First-principles data

Formula  Symmetry  System  Theory  Result
ScAgCs2Cl6  Fm-3m, cubic  -  an independent-particle absorption spectrum (r2SCAN+rVV10, shifted to HSE06's gap)  589 nm birefringence 0.000; real part of the complex refractive index at 589 nm 1.83; computed blueshift of the optical absorption onset from the electronic band gap 0.02 eV
K16Si7O12  P-43n  -  an independent-particle absorption spectrum (r2SCAN, shifted to HSE06's gap)  589 nm birefringence 0.000; real part of the complex refractive index at 589 nm 2.03; computed blueshift of the optical absorption onset from the electronic band gap 0.04 eV
WAlO4  C2/m, monoclinic  -  an independent-particle absorption spectrum (r2SCAN+rVV10, shifted to HSE06's gap)  589 nm birefringence 0.519; real part of the complex refractive index at 589 nm 2.43; computed blueshift of the optical absorption onset from the electronic band gap 0.09 eV
NbS2Cl2  C2/m  -  an independent-particle absorption spectrum (r2SCAN+rVV10, shifted to HSE06's gap)  589 nm birefringence 0.331; real part of the complex refractive index at 589 nm 2.58; computed blueshift of the optical absorption onset from the electronic band gap 0.48 eV
cubic perovskite CsCdF3  Pm-3m  gap: own, wavelength: 589, thickness: 500  r2SCAN  589 nm birefringence 0.000; Abbe coefficient 52.2